| Compound | Symmetry | System | Functional | Result |
|---|---|---|---|---|
| Sc2Fe3Co | R-3m | transition: Curie | PBE linear response | paramagnetic Curie temperature θ$_{p}$ from linear-response theory 1193 K; energy width of the spin-wave dispersion from a linear-response (LR) calculation 807 meV; linear-response spin-wave stiffness constant 685 meV Å² |
| Ti$_{2}$MnFeCo$_{4}$ | #166 | transition: Curie | PBE linear response | paramagnetic Curie temperature θ$_{p}$ from linear-response theory 1001 K; energy width of the spin-wave dispersion from a linear-response (LR) calculation 873 meV; linear-response spin-wave stiffness constant 546 meV Å² |
| Sr2CrRuO6 | Cmc2_1 | transition: Curie | PBE+U linear response | paramagnetic Curie temperature θ$_{p}$ from linear-response theory -933 K; energy width of the spin-wave dispersion from a linear-response (LR) calculation 182 meV |
| SrReO3 | R-3c | transition: Néel | PBE linear response | paramagnetic Curie temperature θ$_{p}$ from linear-response theory -703 K; energy width of the spin-wave dispersion from a linear-response (LR) calculation 356 meV; spin-wave speed c from linear-response exchange parameters 120.2 km s⁻¹ |